First-principles data

orthorhombic zinc germanium dinitride in Pna2_1, No. 33, temperature: 300 | Boltzmann equation in the hybrid HSE06 | average lattice thermal conductivity at room temperature from the Boltzmann transport equation (HSE06) 64.67 W/(m K) | lowest principal lattice thermal conductivity κ_lat at room temperature with the HSE06 hybrid functional 62.6 W/(m K) | κ_ph anisotropy ratio (max/min, 300 K, HSE06-BTE) 1.09 | phonon ⟨Γ/ω⟩ at room temperature (HSE06, BTE) 0.71 % | fractional contribution of the wave-like channel to κ_ph at room temperature (BTE, HSE06 force constants) 0.34 %
Pr2O2S in P-3m1, temperature: 300 | Boltzmann equation in the hybrid HSE06 | average lattice thermal conductivity at room temperature from the Boltzmann transport equation (HSE06) 13.11 W/(m K) | lattice contribution to the thermal conductivity at room temperature, minimized over direction (Boltzmann equation, HSE06 hybrid functional) 9.78 W/(m K) | κ_ph anisotropy ratio (max/min, 300 K, HSE06-BTE) 1.51 | phonon ⟨Γ/ω⟩ at room temperature (HSE06, BTE) 1.30 % | fractional contribution of the wave-like channel to κ_ph at room temperature (BTE, HSE06 force constants) 1.00 %
Sn2ZrO6 in Cmmm, No. 65, temperature: 300 | Boltzmann equation in the hybrid HSE06 | average lattice thermal conductivity at room temperature from the Boltzmann transport equation (HSE06) 28.27 W/(m K) | lattice contribution to the thermal conductivity at room temperature, minimized over direction (Boltzmann equation, HSE06 hybrid functional) 22.83 W/(m K) | κ_ph anisotropy ratio (max/min, 300 K, HSE06-BTE) 1.71 | phonon ⟨Γ/ω⟩ at room temperature (HSE06, BTE) 1.10 %
SnZrO4 in Pmmm, No. 47, temperature: 300 | Boltzmann equation in the hybrid HSE06 | average lattice thermal conductivity at room temperature from the Boltzmann transport equation (HSE06) 25.08 W/(m K) | lattice contribution to the thermal conductivity at room temperature, minimized over direction (Boltzmann equation, HSE06 hybrid functional) 21.17 W/(m K) | κ_ph anisotropy ratio (max/min, 300 K, HSE06-BTE) 1.52 | phonon ⟨Γ/ω⟩ at room temperature (HSE06, BTE) 1.30 % | fractional contribution of the wave-like channel to κ_ph at room temperature (BTE, HSE06 force constants) 1.83 %
SnPtS in Pca2_1, No. 29, temperature: 300 | Boltzmann equation in the hybrid HSE06 | average lattice thermal conductivity at room temperature from the Boltzmann transport equation (HSE06) 16.94 W/(m K) | lattice contribution to the thermal conductivity at room temperature, minimized over direction (Boltzmann equation, HSE06 hybrid functional) 14.83 W/(m K) | κ_ph anisotropy ratio (max/min, 300 K, HSE06-BTE) 1.29 | phonon ⟨Γ/ω⟩ at room temperature (HSE06, BTE) 0.27 % | fractional contribution of the wave-like channel to κ_ph at room temperature (BTE, HSE06 force constants) 0.27 %
VMg3O4 in Pm-3m, No. 221, temperature: 300 | Boltzmann equation in the hybrid HSE06 (remark: without scattering by spins) | average lattice thermal conductivity at room temperature from the Boltzmann transport equation (HSE06) 43.90 W/(m K) | lattice contribution to the thermal conductivity at room temperature, minimized over direction (Boltzmann equation, HSE06 hybrid functional) 43.90 W/(m K) | κ_ph anisotropy ratio (max/min, 300 K, HSE06-BTE) 1.00
TiMg2GeO6 in R3, No. 146, temperature: 300 | Boltzmann equation in the hybrid HSE06 | average lattice thermal conductivity at room temperature from the Boltzmann transport equation (HSE06) 10.17 W/(m K) | lowest principal lattice thermal conductivity κ_lat at room temperature with the HSE06 hybrid functional 9.50 W/(m K) | κ_ph anisotropy ratio (max/min, 300 K, HSE06-BTE) 1.10 | phonon ⟨Γ/ω⟩ at room temperature (HSE06, BTE) 1.88 % | fractional contribution of the wave-like channel to κ_ph at room temperature (BTE, HSE06 force constants) 4.80 %
KCaCrO4F in P21/c, temperature: 300 | Boltzmann equation in the hybrid HSE06 | average lattice thermal conductivity at room temperature from the Boltzmann transport equation (HSE06) 0.84 W/(m K) | lattice contribution to the thermal conductivity at room temperature, minimized over direction (Boltzmann equation, HSE06 hybrid functional) 0.66 W/(m K) | κ_ph anisotropy ratio (max/min, 300 K, HSE06-BTE) 1.52 | phonon ⟨Γ/ω⟩ at room temperature (HSE06, BTE) 7.95 % | fractional contribution of the wave-like channel to κ_ph at room temperature (BTE, HSE06 force constants) 47.53 %